When InGeTe3 (P-31m) is calculated with DFT-HSE06, the calculated least direct gap is 1.12 eV.